Calculated properties

1. K$_2$Y$_2$Si$_2$SeS$_7$ (P1): DFT-HSE06 mixing enthalpy with respect to P21 KYSiS$_4$ and P21 KYSiSe$_4$ 2.988 meV/atom